DFT results

formula  case  functional  remark  result
a free-standing (010) film of 5 cation layers cut from non-polar orthorhombic (Pbcn) ZrO2  indexed on a 5.0 × 5.6 × 5.2 Å cell, bare  r²SCAN+rVV10  not checked against measurements; the Pbcn crystal isn't quite a minimum; it may have no barrier to the lower form; only metastable  ECN of cation layer 1 from the higher-vacuum-level face 5.0; ECN of cation layer 2 from the higher-vacuum-level face 5.9; ECN of cation layer 3 from the higher-vacuum-level face 5.8; ECN of cation layer 4 from the higher-vacuum-level face 5.9; ECN of cation layer 5 from the higher-vacuum-level face 5.0
free-standing (111) slab of polar orthorhombic (Pca21) HfO2 with 5 cation layers  polar axis along c, under -1.5% biaxial strain, clean surfaces  r²SCAN+rVV10  not checked against measurements  ECN of cation layer 1 from the P+ surface 5.8; ECN of cation layer 2 from the P+ surface 6.7; ECN of cation layer 3 from the P+ surface 6.6; ECN of cation layer 4 from the P+ surface 6.7; ECN of cation layer 5 from the P+ surface 5.7